{"compound": "RuCr3Ba2As4", "space_group": "C2/m, No. 12", "method": "r²SCAN", "total magnetic moment per atom [μB/atom]": 0.00}
{"compound": "AlScLa2O6", "space_group": "P2_1/c, No. 14", "method": "r²SCAN", "total magnetic moment per atom [μB/atom]": 0.00}
{"compound": "PtIrLaSi2", "space_group": "P4/nmm, No. 129", "method": "r²SCAN", "total magnetic moment per atom [μB/atom]": 0.00}
{"compound": "CaPbV2O6", "space_group": "I4mm", "method": "r²SCAN", "total magnetic moment per atom [μB/atom]": 0.00}
{"compound": "Li3FeF6 (lithium hexafluoroferrate)", "space_group": "R-3, No. 148", "method": "r²SCAN", "total magnetic moment per atom [μB/atom]": 0.00}
{"compound": "LiClO4 (lithium perchlorate)", "space_group": "F-43m, No. 216", "method": "GGA-PBE", "total magnetic moment per atom [μB/atom]": 0.00}
{"compound": "K2HfCl6 (potassium hexachlorohafnate)", "space_group": "I4/m, No. 87", "method": "r²SCAN+rVV10", "total magnetic moment per atom [μB/atom]": 0.00}
{"compound": "Na2MnC2O6", "space_group": "R-3, No. 148", "method": "r²SCAN+U", "total magnetic moment per atom [μB/atom]": 0.00}
{"compound": "Rh2NaB2", "space_group": "P6_222, No. 180", "method": "r²SCAN", "total magnetic moment per atom [μB/atom]": 0.00}
{"compound": "LuTlRb2F6", "space_group": "Pc, No. 7", "method": "HSE", "total magnetic moment per atom [μB/atom]": 0.00}
{"compound": "Cs3InH6", "space_group": "I4/m", "method": "r²SCAN", "total magnetic moment per atom [μB/atom]": 0.00}
{"compound": "PdBaC2", "space_group": "P4/nmm, No. 129", "method": "r²SCAN", "total magnetic moment per atom [μB/atom]": 0.00}